DFT results

At the r2SCAN on HSE06 geometries level, Se on Si's site next to Sn on Si's site in diamond cubic Si (Fd-3m) (charge +1, spin 1/2, about C3v symmetry, nucleus: Si with 4 Si at 2.35 to 2.36 Å, 8.15 Å from the atom with the most spin, mean of 3 alike) (remark: probably depends on the cell's size; the isotropic part lacks core polarization) shows an isotropic ²⁹Si hyperfine coupling a of -8.98 MHz and an axial ²⁹Si hyperfine coupling b (A∥ = a + 2b) of -0.21 MHz.

According to PBE0-D3(BJ)/SMD//B3LYP-D4, the aqueous cleavage of the Ge-H bond of GeH(SiH3)2-H (a cluster model of SiGe) by HF with H3O⁺ (3 further explicit waters, etchant at 1 mol/L, its parts already together, direct path with no adduct) (remark: this method missed its lab check; the change with temperature is unreliable; ωB97M-V's barriers for Ge and SiGe are far above those from measured etch rates) has a log10 of the Eyring rate per bond in s⁻¹ (80 °C, 1 mol/L of preassociated etchant) of -8.5.